Simulation summary

[PET-OMAD-S (machine-learned potential)] trigonal ordered Sn1.5Ge0.5C (space group P3m1): elastic stiffness c11 = 121.6 GPa, elastic stiffness c12 = 52.81 GPa, elastic stiffness c13 = 31.99 GPa, elastic stiffness c33 = 109.8 GPa, elastic stiffness c44 = -16.05 GPa
[rev-vdW-DF2] hexagonal MoSnS4 (space group P-6m2) (remark: doubtful: the cell is unstable against strain in DFT): elastic stiffness c11 = 178.1 GPa, elastic stiffness c12 = 56.63 GPa, elastic stiffness c13 = 9.87 GPa, elastic stiffness c33 = 44.60 GPa, elastic stiffness c44 = -44.41 GPa
[GFN1-xTB (tight binding)] rock-salt InAs (space group Fm-3m): elastic stiffness c11 = 287.0 GPa, elastic stiffness c12 = -5.44 GPa, elastic stiffness c44 = -4.81 GPa
[SevenNet-l3i5 (machine-learned potential)] trigonal Al2In (space group P-3m1) (remark: doubtful: it relaxed to a cell whose proportions differ from the given one's by over 8%): elastic stiffness c11 = 74.64 GPa, elastic stiffness c12 = 64.02 GPa, elastic stiffness c13 = 68.01 GPa, elastic stiffness c33 = 89.40 GPa, elastic stiffness c44 = 1.03 GPa
[PET-OMat-S+D3(BJ) (machine-learned potential)] SbGa4As5 (space group I-4) (remark: doubtful: the cell is unstable against strain in DFT): elastic stiffness c11 = 62.19 GPa, elastic stiffness c12 = 51.14 GPa, elastic stiffness c13 = 48.07 GPa, elastic stiffness c33 = 79.69 GPa, elastic stiffness c44 = -1.26 GPa
[WC] tetragonal LiBr2F (space group P4/mmm) (remark: doubtful: the cell is unstable against strain in DFT): elastic stiffness c11 = 58.29 GPa, elastic stiffness c12 = -10.77 GPa, elastic stiffness c13 = 11.47 GPa, elastic stiffness c33 = 113.8 GPa, elastic stiffness c44 = -10.47 GPa
[PBEsol] cubic RuAl3Ti4 (space group Im-3m) (remark: doubtful: the cell is unstable against strain in DFT): elastic stiffness c11 = 115.8 GPa, elastic stiffness c12 = 153.8 GPa, elastic stiffness c44 = 80.46 GPa
[PBEsol] L21 SnCo2Ta (remark: doubtful: the cell is unstable against strain in DFT): elastic stiffness c11 = 173.1 GPa, elastic stiffness c12 = 232.0 GPa, elastic stiffness c44 = 86.68 GPa